Calculated properties

When Au2Sn2O3 in P-1 is calculated with r2SCAN+rVV10, the energy of formation is -1.23 eV/atom.

When Ta4Nb2Mn7 in R-3m is calculated with DFT (r2SCAN), the volume is 15.1 Å³/atom.

We ran DFT (r2SCAN) on VCrRh2 in I4/mmm and found that its volume is 13.5 Å³/atom.

We ran DFT (r2SCAN) on Ca3Ni4 in P-6m2 and found that its volume is 20.1 Å³/atom.

When Lu2MoN4 in Pnma (no spin) is calculated with DFT (r2SCAN), the computed band gap is 2.26 eV.

When Fe5Be6Zn2 in R-3m is calculated with DFT (PBEsol) (remark: the magnetic order is undecided), the largest atomic moment is 1.92 μB, the magnetisation is 0.79 T, the size of the spin polarisation at Fermi level is 1 % and the lead of parallel spins over the best other order is 1 meV per magnetic atom.

We ran r2SCAN+U on Cu5Cr2TiO8 in C2/m and found that its energy of formation is -1.66 eV/atom.

We ran DFT (r2SCAN) on TiNbN2 in P63/mmc and found that its density is 6.94 g/cm³, its cohesive energy is 6.77 eV/atom and its states at Fermi level is 0.599 per eV per atom.

We ran DFT (r2SCAN) on ZrGe2N4 in Pm and found that its computed least direct gap is 0.46 eV.

We ran DFT (r2SCAN) on Al2RhO5 in P21/c and found that its density is 5.37 g/cm³, its energy above competing phases is 19 meV/atom, its cohesive energy is 5.76 eV/atom and its states at Fermi level is 0.16 per eV per atom.

We ran DFT (r2SCAN) on CuV8O20 in Pmm2 and found that its volume is 12.9 Å³/atom.

When Tc4Os3Al in P2/m is calculated with DFT (r2SCAN), the density is 14.61 g/cm³, the energy above competing phases is 55 meV/atom, the cohesive energy is 6.80 eV/atom and the states at Fermi level is 0.60 per eV per atom.

We ran DFT (r2SCAN) on Sc3ZrN in C2/m and found that its volume is 19.1 Å³/atom.

We ran DFT (r2SCAN) on TlAuSe in Pmma and found that its net moment is 0.00 μB/atom.

We ran DFT (r2SCAN) on BaLaO2 in C2/m and found that its volume is 21.9 Å³/atom.

When PdCrSe3 in P-31m is calculated with r2SCAN+rVV10, the density is 6.68 g/cm³, the energy above competing phases is 49 meV/atom, the cohesive energy is 3.80 eV/atom and the states at Fermi level is 0.33 per eV per atom.

We ran AFQMC on cohesion (against r2SCAN+rVV10) on BeAlAsTe in R3m and found that its correction by AFQMC to the cohesive energy is -0.13 eV per atom.

When SnNbF6 in C2/m is calculated with r2SCAN+rVV10, the net moment is 0.00 μB/atom.

When NiCu2GeP4 in I-4 is calculated with r2SCAN+rVV10, the energy of formation is 0.00 eV/atom.

We ran DFT (r2SCAN) on LaCu2InO5 in P21/m and found that its volume is 12.6 Å³/atom.

We ran DFT (r2SCAN) on Cu2ZrO3 in P1 and found that its energy of formation is -2.07 eV/atom.

When ScBe2CN in P3m1 is calculated with DFT (r2SCAN), the net moment is 0.00 μB/atom.

When TaN2 in P-3m1 is calculated with DFT (r2SCAN), the energy of formation is -0.73 eV/atom.

When ZrGaSi in Cmcm is calculated with DFT (r2SCAN), the energy of formation is -0.62 eV/atom.

We ran DFT (r2SCAN) on Ga2SiO5 in P21/c and found that its net moment is 0.00 μB/atom.

We ran r2SCAN+U on Cr2GeO5 in Cc and found that its energy of formation is -2.16 eV/atom.

We ran r2SCAN+rVV10 on Y4As2Se3 in Immm and found that its energy of formation is -2.02 eV/atom.

When PrEuTiO4 in P21 is calculated with r2SCAN+U, the density is 6.88 g/cm³ and the energy above competing phases is 30 meV/atom.

When Ca3TeSe2 in C2/m is calculated with DFT (r2SCAN), the volume is 28.2 Å³/atom.

We ran r2SCAN+rVV10 on Cu2Hg2SnO5 in P1 and found that its energy of formation is -0.94 eV/atom.

When GeMoO4 in P2/c is calculated with DFT (r2SCAN), the net moment is 0.00 μB/atom.

When Ga2SnVO4 in P1 is calculated with r2SCAN+U+rVV10, the volume is 13.3 Å³/atom.